[RPBE] Ru [P63/mmc], periodically ordered alloy containing 1 Zn_Ru per 16 Ru lattice sites, neutral Ru15Zn supercell, space group P-6m2: average cell edge a reduced to the host unit cell = 2.737 Å, mean cell parameter c, normalised to the host cell = 4.322 Å